Relaxed structures from a DFT study of HCO adsorbed on Rh(211) precovered with 9.4 CO per nm²

They can include metastable forms and reference structures, such as a clean host or a free molecule. Learned potentials proposed many of the starting structures, and made any amorphous part.

A slab (C11HO11Rh72), relaxed in rev-vdW-DF2 with the first 36 atoms held:
95
Lattice="10.4379 0 0 -2.0876 10.227 0 0 0 25" pbc="T T F"
Rh 9.394 0.852 6
Rh 7.307 2.557 6
Rh 5.219 4.261 6
Rh 3.131 5.966 6
Rh 1.044 7.67 6
Rh -1.044 9.375 6
Rh 3.479 0 6.778
Rh 1.392 1.704 6.778
Rh -0.696 3.409 6.778
Rh 7.654 5.114 6.778
Rh 5.567 6.818 6.778
Rh 3.479 8.523 6.778
Rh 5.915 0.852 7.556
Rh 3.827 2.557 7.556
Rh 1.74 4.261 7.556
Rh -0.348 5.966 7.556
Rh 8.002 7.67 7.556
Rh 5.915 9.375 7.556
Rh 0 0 8.334
Rh 8.35 1.704 8.334
Rh 6.263 3.409 8.334
Rh 4.175 5.114 8.334
Rh 2.088 6.818 8.334
Rh 0 8.523 8.334
Rh 2.436 0.852 9.112
Rh 0.348 2.557 9.112
Rh 8.698 4.261 9.112
Rh 6.611 5.966 9.112
Rh 4.523 7.67 9.112
Rh 2.436 9.375 9.112
Rh 6.959 0 9.89
Rh 4.871 1.704 9.89
Rh 2.783 3.409 9.89
Rh 0.696 5.114 9.89
Rh -1.392 6.818 9.89
Rh 6.959 8.523 9.89
Rh 7.304 2.559 10.649
Rh 5.219 4.26 10.63
Rh 3.133 5.965 10.644
Rh -1.044 9.369 10.639
Rh 9.392 0.851 10.653
Rh 1.041 7.668 10.653
Rh 1.379 1.688 11.422
Rh 9.74 3.397 11.426
Rh 7.639 5.103 11.432
Rh 5.561 6.8 11.434
Rh 3.475 8.508 11.417
Rh 1.384 10.21 11.443
Rh 5.913 0.841 12.204
Rh 3.818 2.55 12.182
Rh 1.739 4.28 12.196
Rh -0.348 5.963 12.207
Rh 7.998 7.661 12.199
Rh 5.907 9.369 12.211
Rh 6.23 3.399 12.957
Rh 4.17 5.083 12.955
Rh -0.008 8.524 12.983
Rh 8.35 10.207 12.982
Rh 8.325 1.675 13.08
Rh 2.085 6.801 13.109
Rh 0.338 2.538 13.74
Rh 2.426 9.385 13.72
Rh 2.39 0.807 13.842
Rh 8.645 4.238 13.829
Rh 6.575 5.914 13.929
Rh 4.494 7.607 13.869
Rh 4.892 1.77 14.539
Rh 2.81 3.426 14.523
Rh 6.944 0.002 14.583
Rh 0.683 5.11 14.562
Rh -1.313 6.904 14.581
Rh 7.01 8.596 14.569
C 9.062 2.445 14.876
C 2.742 7.261 15.054
C 7.516 4.829 15.383
C 5.415 6.653 15.402
O 2.248 8.354 15.502
C 2.191 0.588 15.675
H 2.864 6.448 15.791
C 4.296 3.19 15.877
O 8.963 2.149 16.02
C 1.532 3.944 16
C -0.018 6.305 16.035
C 8.449 8.223 15.964
C 5.797 0.814 16.066
C 6.049 9.584 16.085
O 7.414 4.615 16.528
O 5.22 6.523 16.552
O 2.125 0.502 16.818
O 4.615 3.615 16.914
O -1.73 8.56 17.047
O 1.337 3.658 17.115
O 5.629 0.699 17.213
O 0.231 6.517 17.154
O 6.113 9.636 17.245

A slab (C11HO11Rh72), relaxed in rev-vdW-DF2 with the first 36 atoms held:
95
Lattice="10.4379 0 0 -2.0876 10.227 0 0 0 25" pbc="T T F"
Rh 9.394 0.852 6
Rh 7.307 2.557 6
Rh 5.219 4.261 6
Rh 3.131 5.966 6
Rh 1.044 7.67 6
Rh -1.044 9.375 6
Rh 3.479 0 6.778
Rh 1.392 1.704 6.778
Rh -0.696 3.409 6.778
Rh 7.654 5.114 6.778
Rh 5.567 6.818 6.778
Rh 3.479 8.523 6.778
Rh 5.915 0.852 7.556
Rh 3.827 2.557 7.556
Rh 1.74 4.261 7.556
Rh -0.348 5.966 7.556
Rh 8.002 7.67 7.556
Rh 5.915 9.375 7.556
Rh 0 0 8.334
Rh 8.35 1.704 8.334
Rh 6.263 3.409 8.334
Rh 4.175 5.114 8.334
Rh 2.088 6.818 8.334
Rh 0 8.523 8.334
Rh 2.436 0.852 9.112
Rh 0.348 2.557 9.112
Rh 8.698 4.261 9.112
Rh 6.611 5.966 9.112
Rh 4.523 7.67 9.112
Rh 2.436 9.375 9.112
Rh 6.959 0 9.89
Rh 4.871 1.704 9.89
Rh 2.783 3.409 9.89
Rh 0.696 5.114 9.89
Rh -1.392 6.818 9.89
Rh 6.959 8.523 9.89
Rh 9.399 0.853 10.643
Rh 7.305 2.555 10.639
Rh 5.216 4.26 10.632
Rh 3.132 5.967 10.649
Rh -1.044 9.374 10.645
Rh 1.038 7.663 10.654
Rh 9.74 3.397 11.426
Rh 7.642 5.103 11.429
Rh 5.558 6.799 11.436
Rh 3.474 8.503 11.42
Rh 1.383 10.21 11.441
Rh 1.38 1.693 11.461
Rh 5.904 0.841 12.193
Rh 3.816 2.555 12.191
Rh 1.729 4.263 12.209
Rh -0.341 5.968 12.205
Rh 8.001 7.659 12.195
Rh 5.908 9.364 12.198
Rh 8.327 1.7 12.96
Rh 6.243 3.393 12.966
Rh 4.163 5.078 12.959
Rh -0.003 8.525 12.986
Rh 8.338 10.209 12.978
Rh 2.08 6.799 13.133
Rh 8.646 4.243 13.744
Rh 2.445 9.4 13.717
Rh 2.407 0.802 13.856
Rh 0.26 2.488 13.851
Rh 6.578 5.9 13.923
Rh 4.503 7.606 13.88
Rh 2.799 3.438 14.535
Rh 7.006 8.583 14.547
Rh 6.986 0.067 14.551
Rh 4.927 1.792 14.557
Rh 0.663 5.091 14.576
Rh -1.32 6.907 14.581
C 2.767 7.283 15.065
C 7.534 4.735 15.321
C 5.409 6.574 15.393
C -0.39 2.08 15.539
O 2.299 8.39 15.509
C 2.422 0.513 15.689
H 2.87 6.476 15.811
C 4.285 3.206 15.882
C 8.463 8.289 15.922
C 6.321 1.346 15.97
C -0.026 6.352 16.026
C 1.687 4.144 16.061
C 5.928 9.436 16.056
O 7.467 4.475 16.461
O 5.209 6.428 16.539
O 9.691 1.841 16.607
O 2.463 0.384 16.831
O 4.583 3.648 16.917
O -1.7 8.697 16.979
O 6.595 1.659 17.057
O 0.246 6.602 17.131
O 1.602 3.993 17.216
O 5.878 9.34 17.216

A slab (C11HO11Rh72), relaxed in rev-vdW-DF2 with the first 36 atoms held:
95
Lattice="10.4379 0 0 -2.0876 10.227 0 0 0 25" pbc="T T F"
Rh 9.394 0.852 6
Rh 7.307 2.557 6
Rh 5.219 4.261 6
Rh 3.131 5.966 6
Rh 1.044 7.67 6
Rh -1.044 9.375 6
Rh 3.479 0 6.778
Rh 1.392 1.704 6.778
Rh -0.696 3.409 6.778
Rh 7.654 5.114 6.778
Rh 5.567 6.818 6.778
Rh 3.479 8.523 6.778
Rh 5.915 0.852 7.556
Rh 3.827 2.557 7.556
Rh 1.74 4.261 7.556
Rh -0.348 5.966 7.556
Rh 8.002 7.67 7.556
Rh 5.915 9.375 7.556
Rh 0 0 8.334
Rh 8.35 1.704 8.334
Rh 6.263 3.409 8.334
Rh 4.175 5.114 8.334
Rh 2.088 6.818 8.334
Rh 0 8.523 8.334
Rh 2.436 0.852 9.112
Rh 0.348 2.557 9.112
Rh 8.698 4.261 9.112
Rh 6.611 5.966 9.112
Rh 4.523 7.67 9.112
Rh 2.436 9.375 9.112
Rh 6.959 0 9.89
Rh 4.871 1.704 9.89
Rh 2.783 3.409 9.89
Rh 0.696 5.114 9.89
Rh -1.392 6.818 9.89
Rh 6.959 8.523 9.89
Rh 7.304 2.559 10.643
Rh 5.216 4.26 10.64
Rh 1.044 7.666 10.644
Rh -1.049 9.362 10.639
Rh 9.391 0.829 10.669
Rh 3.124 5.953 10.654
Rh 1.396 1.705 11.396
Rh 9.736 3.398 11.406
Rh 7.649 5.111 11.414
Rh 5.546 6.787 11.419
Rh 3.473 8.507 11.413
Rh 1.372 10.215 11.415
Rh 5.93 0.858 12.187
Rh 3.834 2.573 12.185
Rh 1.731 4.291 12.196
Rh -0.349 5.982 12.206
Rh 8 7.662 12.194
Rh 5.899 9.373 12.206
Rh -0.001 0.028 12.956
Rh 6.233 3.39 13.04
Rh 8.323 1.657 13.063
Rh 4.164 5.111 13.13
Rh 2.061 6.815 13.085
Rh -0.046 8.525 13.127
Rh 0.331 2.546 13.726
Rh 2.44 9.373 13.73
Rh 2.424 0.791 13.806
Rh 8.681 4.203 13.818
Rh 6.591 5.945 13.767
Rh 4.544 7.66 13.765
Rh 4.85 1.637 14.522
Rh 2.716 3.351 14.569
Rh 0.659 5.107 14.586
Rh 9.033 6.748 14.554
Rh 4.842 10.224 14.599
Rh 6.926 8.471 14.653
C 2.71 7.704 14.843
C 9.095 2.35 14.857
C 6.902 4.188 14.858
C -0.55 9.487 14.896
O -1.821 9.848 15.034
C 3.966 4.863 15.123
C 3.172 1.635 15.717
H -0.05 9.178 15.833
C 7.544 7.038 15.942
O 8.976 2.069 16.002
C 1.397 3.928 16.047
O 6.685 3.939 15.995
O 2.54 7.559 16.011
C 6.001 1.065 16.08
O 4.288 5.332 16.143
C -0.16 6.238 16.061
C 5.667 9.136 16.103
O 2.913 1.262 16.804
O 7.302 6.637 17.011
O 6.055 1.232 17.229
O 1.201 3.676 17.166
O -0.017 6.485 17.191
O 5.48 8.945 17.236

A slab (C11HO11Rh72), relaxed in rev-vdW-DF2 with the first 36 atoms held:
95
Lattice="10.4379 0 0 -2.0876 10.227 0 0 0 25" pbc="T T F"
Rh 9.394 0.852 6
Rh 7.307 2.557 6
Rh 5.219 4.261 6
Rh 3.131 5.966 6
Rh 1.044 7.67 6
Rh -1.044 9.375 6
Rh 3.479 0 6.778
Rh 1.392 1.704 6.778
Rh -0.696 3.409 6.778
Rh 7.654 5.114 6.778
Rh 5.567 6.818 6.778
Rh 3.479 8.523 6.778
Rh 5.915 0.852 7.556
Rh 3.827 2.557 7.556
Rh 1.74 4.261 7.556
Rh -0.348 5.966 7.556
Rh 8.002 7.67 7.556
Rh 5.915 9.375 7.556
Rh 0 0 8.334
Rh 8.35 1.704 8.334
Rh 6.263 3.409 8.334
Rh 4.175 5.114 8.334
Rh 2.088 6.818 8.334
Rh 0 8.523 8.334
Rh 2.436 0.852 9.112
Rh 0.348 2.557 9.112
Rh 8.698 4.261 9.112
Rh 6.611 5.966 9.112
Rh 4.523 7.67 9.112
Rh 2.436 9.375 9.112
Rh 6.959 0 9.89
Rh 4.871 1.704 9.89
Rh 2.783 3.409 9.89
Rh 0.696 5.114 9.89
Rh -1.392 6.818 9.89
Rh 6.959 8.523 9.89
Rh 9.396 0.848 10.642
Rh 7.306 2.557 10.644
Rh 5.218 4.261 10.642
Rh 1.041 7.67 10.648
Rh -1.044 9.377 10.636
Rh 3.127 5.96 10.657
Rh 1.382 1.69 11.444
Rh 9.736 3.399 11.429
Rh 7.644 5.104 11.424
Rh 5.555 6.805 11.443
Rh 3.466 8.511 11.415
Rh 1.374 10.218 11.436
Rh 5.903 0.843 12.2
Rh 3.817 2.556 12.205
Rh 1.737 4.258 12.21
Rh -0.337 5.966 12.202
Rh 8 7.655 12.195
Rh 5.907 9.363 12.197
Rh 8.335 1.675 12.968
Rh 6.26 3.396 12.98
Rh 4.18 5.105 12.982
Rh -0.031 8.509 12.96
Rh 8.334 10.2 12.964
Rh 2.072 6.817 13.125
Rh 8.683 4.201 13.745
Rh 4.545 7.67 13.715
Rh 6.582 5.905 13.847
Rh 2.387 0.804 13.924
Rh 0.299 2.485 13.896
Rh 2.395 9.352 13.855
Rh -1.374 6.852 14.55
Rh 7.007 8.551 14.546
Rh 7.004 0.05 14.556
Rh 4.941 1.776 14.572
Rh 2.848 3.502 14.585
Rh 0.698 5.114 14.572
C 2.416 7.589 15.057
C 9.303 3.043 15.248
C 1.093 1.381 15.379
C 1.318 10.076 15.402
O 3.588 7.325 15.5
C 6.323 5.451 15.625
H 1.603 7.552 15.802
C 8.476 8.233 15.909
C 6.353 1.325 15.981
C 2.109 4.739 15.996
C 4.021 2.807 16.077
C -0.46 5.908 16.067
C 5.87 9.285 16.05
O 9.019 2.856 16.367
O 0.911 1.189 16.517
O 1.237 9.861 16.553
O 6.179 5.193 16.736
O -1.632 8.62 16.958
O 6.612 1.626 17.074
O 2.339 5.112 17.076
O 4.062 2.838 17.24
O -0.577 5.766 17.219
O 5.747 9.107 17.196

A slab (C11HO11Rh72), relaxed in rev-vdW-DF2 with the first 36 atoms held:
95
Lattice="10.4379 0 0 -2.0876 10.227 0 0 0 25" pbc="T T F"
Rh 9.394 0.852 6
Rh 7.307 2.557 6
Rh 5.219 4.261 6
Rh 3.131 5.966 6
Rh 1.044 7.67 6
Rh -1.044 9.375 6
Rh 3.479 0 6.778
Rh 1.392 1.704 6.778
Rh -0.696 3.409 6.778
Rh 7.654 5.114 6.778
Rh 5.567 6.818 6.778
Rh 3.479 8.523 6.778
Rh 5.915 0.852 7.556
Rh 3.827 2.557 7.556
Rh 1.74 4.261 7.556
Rh -0.348 5.966 7.556
Rh 8.002 7.67 7.556
Rh 5.915 9.375 7.556
Rh 0 0 8.334
Rh 8.35 1.704 8.334
Rh 6.263 3.409 8.334
Rh 4.175 5.114 8.334
Rh 2.088 6.818 8.334
Rh 0 8.523 8.334
Rh 2.436 0.852 9.112
Rh 0.348 2.557 9.112
Rh 8.698 4.261 9.112
Rh 6.611 5.966 9.112
Rh 4.523 7.67 9.112
Rh 2.436 9.375 9.112
Rh 6.959 0 9.89
Rh 4.871 1.704 9.89
Rh 2.783 3.409 9.89
Rh 0.696 5.114 9.89
Rh -1.392 6.818 9.89
Rh 6.959 8.523 9.89
Rh 7.306 2.553 10.649
Rh 5.219 4.26 10.628
Rh 3.132 5.965 10.643
Rh -1.052 9.37 10.648
Rh 9.392 0.845 10.665
Rh 1.042 7.671 10.655
Rh 1.381 1.685 11.416
Rh 9.738 3.396 11.421
Rh 7.644 5.1 11.412
Rh 5.56 6.807 11.428
Rh 3.464 8.523 11.42
Rh 1.375 10.211 11.431
Rh 5.933 0.854 12.207
Rh 3.82 2.544 12.175
Rh 1.733 4.275 12.196
Rh -0.342 5.96 12.205
Rh 7.998 7.658 12.2
Rh 5.905 9.372 12.218
Rh 4.171 5.081 12.948
Rh 6.229 3.403 12.957
Rh -0.012 8.524 12.985
Rh 8.335 10.187 13.019
Rh 8.335 1.686 13.101
Rh 2.075 6.79 13.088
Rh 0.353 2.54 13.731
Rh 2.396 0.806 13.832
Rh 8.65 4.26 13.812
Rh 4.529 7.594 13.822
Rh 2.426 9.356 13.756
Rh 6.549 5.913 13.873
Rh 4.879 1.747 14.528
Rh 2.829 3.44 14.524
Rh 6.967 0.011 14.586
Rh 0.702 5.105 14.585
Rh -1.313 6.9 14.565
Rh 6.999 8.571 14.638
C 9.086 2.53 14.883
C 2.711 7.646 14.882
C 7.443 4.827 15.335
C 5.335 6.605 15.487
C 2.209 0.713 15.68
C 4.336 3.155 15.867
C 8.626 8.3 15.896
C 5.671 0.65 16.02
O 9.046 2.303 16.046
C 1.672 4.091 16.049
H 4.684 5.852 15.972
O 2.471 7.466 16.032
C -0.21 6.095 16.089
C 6.142 9.911 16.067
O 5.998 7.361 16.241
O 7.306 4.606 16.475
O 2.142 0.716 16.827
O 4.661 3.58 16.905
O -1.52 8.709 16.945
O 5.443 0.428 17.143
O 1.584 3.874 17.192
O 6.364 10.075 17.192
O -0.218 6.141 17.251
